r2SCAN+D3(BJ) predicts that Sc2Si4O11 in P-1 (on the lattice of Al2Si4O11) has a mean nearest-neighbour distance of 1.644 angstrom and a mean distance between the scandium site and the 5 closest atoms of 1.974 angstrom.
HSE06 gives Mg2Zn2SeTe3 in No. 115 (+1.5% [100]/[001] shear strain) a mean nearest-neighbour distance of 2.653 angstrom, a minimum first-shell distance around Te of 2.653 angstrom and a longest Te bond length in the first coordination shell of 2.775 angstrom.
r2SCAN predicts that AlB3P4 in No. 8 (+1.6% (010) biaxial strain, out-of-plane dimension fixed) has a mean nearest-neighbour distance of 2.036 angstrom, a minimum first-shell distance around P of 1.961 angstrom and a longest P bond length in the first coordination shell of 2.329 angstrom.
r2SCAN gives iridium (+1.6% (111) biaxial strain, out-of-plane dimension fixed) a mean nearest-neighbour distance of 2.734 angstrom, a minimum first-shell distance around Ir of 2.734 angstrom and a longest Ir bond length in the first coordination shell of 2.762 angstrom.
r2SCAN predicts that Mg2La2Ag3AuIn2 in No. 5 (constrained to the Mg2La2Ag3AuAl2 lattice) has a mean nearest-neighbour distance of 2.808 angstrom and a mean distance between the indium site and the 8 closest atoms of 2.902 angstrom.
r2SCAN gives Ga3PAsSb in Cm (on the lattice of In3PAsSb) a mean nearest-neighbour distance of 2.600 angstrom and a mean distance between the gallium site and the 4 closest atoms of 2.683 angstrom.
r2SCAN predicts that Ga5As3Sb2 in No. 119 (constrained to the In5As3Sb2 lattice) has a mean nearest-neighbour distance of 2.712 angstrom and a mean distance between the gallium site and the 4 closest atoms of 2.724 angstrom.
HSE06 gives Rb4AuHCl2 in No. 10 (constrained to the Cs4AuHCl2 lattice) a mean nearest-neighbour distance of 3.481 angstrom and a mean distance between the rubidium site and the 6 closest atoms of 3.523 angstrom.
HSE06+D3 predicts that TiAs2O6F2 in No. 164 (constrained to the HfAs2O6F2 lattice) has a mean nearest-neighbour distance of 1.702 angstrom and a mean distance between the titanium site and the 6 closest atoms of 1.958 angstrom.
r2SCAN gives Nb3Cu2 in No. 139 (constrained to the V3Cu2 lattice) a mean nearest-neighbour distance of 2.487 angstrom and a mean distance between the niobium site and the 14 closest atoms of 2.739 angstrom.
r2SCAN predicts that PdCu4Sb in F-43m (+2.25% shear strain between [001] and [110]) has a mean nearest-neighbour distance of 2.562 angstrom, a minimum first-shell distance around Sb of 2.848 angstrom and a longest Sb bond length in the first coordination shell of 3.038 angstrom.
PBEsol gives Mn3Si in Pm-3n (on the lattice of Mo3Si) a mean nearest-neighbour distance of 2.503 angstrom and a mean distance between the manganese site and the 14 closest atoms of 2.825 angstrom.
r2SCAN predicts that Pb2GeS2Se in No. 139 (constrained to the Pb2SnS2Se lattice) has a mean nearest-neighbour distance of 2.849 angstrom and a mean distance between the germanium site and the 6 closest atoms of 2.909 angstrom.
rVV10 gives Al2IBr in C2/m (on the lattice of Ga2IBr) a mean nearest-neighbour distance of 2.602 angstrom and an Al-site bond distance averaged over the first neighbor shell of 2.543 angstrom.
r2SCAN gives AlIn2GaO6 in No. 187 (constrained to the ScIn2GaO6 lattice) a mean nearest-neighbour distance of 2.015 angstrom and a mean distance between the aluminum site and the 5 closest atoms of 1.940 angstrom.
r2SCAN gives Be2PN3 in No. 36 (uniaxial [001] strain of +1.5%, laterally clamped) a mean nearest-neighbour distance of 1.663 angstrom, a minimum first-shell distance around N of 1.610 angstrom and a longest N bond length in the first coordination shell of 1.844 angstrom.